MgBe2Se3 (Fdd2), start: HSE06 by GW (G₀W₀@HSE06) -> theoretical electronic band gap 4.55 eV
MgNi2O4 (I41/amd, #141) by r2SCAN+DMFT at 600 K, paramagnetic -> maximum instantaneous local moment along a single axis (DMFT) 1.29 μB, largest screened local moment along one axis from paramagnetic DMFT 0.96 μB
Y3Pd4As4 (Immm) by r2SCAN meta-GGA -> volume 18.8 A^3/atom
Bi2(SeO4)(TeO3)2 (C2/c, #15) by r2SCAN meta-GGA -> net magnetic moment μ 0.00 μ_B/atom
β-BaHf(PO4)2 by r2SCAN meta-GGA -> volume 15.0 A^3/atom
CoPS (Pbca, #61) by DD-r2SCANH -> smallest vertical gap relative to the band gap Eg, both from DD-r2SCANH 0.23 eV
PbY4N3 (P63/mmc, #194) by r2SCAN meta-GGA -> theoretical electronic band gap 0.00 eV
Ni2Ge (Pnma, #62), (1 0 0) facet, no spin by r2SCAN meta-GGA -> workfunction 4.80 eV
LiCuTe (F-43m, #216) by r2SCAN meta-GGA -> formation enthalpy -0.62 eV/atom
SrB4S7 (Pmn21, #31) by HSE06 hybrid DFT -> formation enthalpy -0.80 eV/atom
Si2BP (I-42d, #122), (1 1 1) facet by r2SCAN+rVV10 (remark: may be polar) -> surface energy σ 2.03 J/m^2
Sc2Pt (Pnma, #62), compare: elements by BEEF-vdW -> E_f (BEEF-vdW) -0.939 eV/atom, standard deviation σ_BEEF of the formation energy E_f 0.155 eV/atom
TaW3 (Immm, #71), (1 1 2) facet by r2SCAN meta-GGA -> surface energy σ 3.38 J/m^2
AlZrTaO6 (P42nm, #102) by r2SCAN meta-GGA -> volume 11.1 A^3/atom
BaNi12Si6 (R-3m, #166) by r2SCAN meta-GGA -> incompressibility 113 GPa
TlAl(CO3)2 (R-3, #148), (0001) facet by r2SCAN meta-GGA (remark: may be polar) -> surface energy σ 0.86 J/m^2
YNiSb (F-43m, #216) by r2SCAN meta-GGA -> crystal density 7.05 g/cm^3, E_compound − E_competing phases -57 meV per atom, atomisation energy per atom 4.76 eV/atom
BaBOF3 (P21/c) by r2SCAN meta-GGA -> incompressibility 54 GPa
ordered Hg0.5Zn0.5Se (R3m, #160) by r2SCAN+rVV10 -> crystal density 6.89 g/cm^3, E_compound − E_competing phases 43 meV per atom, atomisation energy per atom 2.46 eV/atom
HfNb2Mo (Immm, #71), (1 1 4) facet by r2SCAN meta-GGA -> workfunction 3.88 eV
Hg2BeTe3 (Cmc21, #36) by a photovoltaic cell's simulation (drift-diffusion, with HSE06's gap and AMSET on r2SCAN's bands) -> power conversion efficiency under lamp illumination 3.5 %, PV cell fill factor in lamplight 49 %, short-circuit current density Jsc normalized to lamp irradiance 384 mA/W, open-circuit voltage under lamp illumination 0.19 V
AgIn3As2S2 (P-4m2, #115) by r2SCAN meta-GGA -> incompressibility 58 GPa
ReTeS (F-43m, #216) by r2SCAN+rVV10 -> incompressibility 86 GPa
RbK2Ag3P2 (R-3m) by r2SCAN+rVV10 -> incompressibility 31 GPa